Within DD-PBE0 on HSE06 geometries, the (B_Si–V_N) defect complex in beta-silicon nitride (P6₃/m, No. 176) (charge +1, spin 1/2, on the N site with 3 Si at a mean 1.73 Å, about Cs symmetry, nucleus: Si with 3 N at 1.69 to 1.70 Å, with the most spin, mean of 2 alike) (remark: this charge is never the stable one) is found to have a spin-up minus spin-down electron count in the atom's Voronoi cell of 0.306 electrons.

Within scalar-relativistic LDA, the isolated neutral Ca–Tc diatomic system (lowest electronic state found, head-on collision, by centre-of-mass energy) (remark: not checked against measurements) is found to have a distance of closest approach at 1 eV of 1.684 Å, a distance of closest approach at 3 eV of 1.600 Å, a distance of closest approach at 10 eV of 1.453 Å, a distance of closest approach at 30 eV of 1.266 Å, a distance of closest approach at 100 eV of 1.018 Å and a distance of closest approach at 300 eV of 0.801 Å.

Within r2SCAN, a Ga atom (bonded to 4 O at 1.84 to 1.93 Å) (the higher in coupling of 2 such) in amorphous InGaZnO4 (cooled at 3 K/ps) (defect-free, quenched sample 4) (remark: such values missed their lab check; a learned potential made the glass) is found to have a C_Q (e²qQ/h) of ⁷¹Ga of 13.4 MHz and an electric field gradient asymmetry parameter of 0.59.

Within a collision-limit estimate on r²SCAN-D4//PBE0-D3(BJ), the gas-phase reaction GeH3F → GeH3 + F (remark: not checked against measurements) is found to have an upper bound on log10(k∞/s⁻¹) at 200 °C of -39.5, an upper bound on log10(k∞/s⁻¹) at 300 °C of -29.7 and an upper bound on log10(k∞/s⁻¹) at 400 °C of -22.7.

Within r²SCAN on r²SCAN+rVV10 geometries, an N atom (in C4H13N2Si; bonded to 2 C and Si) of the adsorbed product of the step O-H* + SiH(NMe2)3 → O-SiH(NMe2)2* + HNMe2 on amorphous SiO₂ with 4.1 OH groups/nm² (coverage 0.69 per nm²) (remark: one small patch, and a learned potential made the glass; the surface is metastable, as it has a lower form; the product may have lower forms) is found to have a Bader atomic charge q(N) in the electronic ground state of -1.58 e, a Bader atomic charge q(N) in the core-hole final state, hole charge counted of -1.34 e and a gain in QTAIM electron population of the adsorbate due to the core hole (exaggerates the charge transfer) of 0.09.

Within r2SCAN, interstitial F in RuSi (Pm-3m) (most stable site, F next to 1 Si, host Si displaced off the lattice sites) is found to have a ħω_min of the three F normal modes (frozen host) of 37 meV, a F vibrational energy ħω (middle of three modes, frozen host lattice) of 37 meV and a highest vibrational mode energy ħω of F (host atoms fixed) of 89 meV.

Within harmonic transition-state theory on r²SCAN+rVV10//rev-vdW-DF2, the dissociation of adsorbed CH₃OH into adsorbed CH₃O and H on the Ni/Si-terminated NiSi(111) surface (remark: the same calculation in rev-vdW-DF2 missed its lab check on barriers) is found to have a log10 k_f(200 °C) in s⁻¹ of 11.1, a log10 k_f(300 °C) in s⁻¹ of 11.4, a log10 k_f(400 °C) in s⁻¹ of 11.6, a common logarithm of the rate constant of the back reaction in s⁻¹ per site, at 300 °C and unit coverages of -2.1 and a log10 of the reactive sticking coefficient at 300 °C of 0.0.

Within HSE06-D3(BJ)//r²SCAN+rVV10, the reaction SiH3CH3(g) → SiH3* + CH3* (dissociative adsorption; SiH3 goes to the Ge atom and CH3 to the Si atom) at the two atoms of one dimer (bare Si and bare Ge) on otherwise H-passivated Si(001)-2×1 surface (2.36 nm² cell) (remark: not checked against measurements) is found to have an adsorption energy before reaction (negative if bound) of -0.66 eV and an E(product) − E(separated reactants) of -2.31 eV.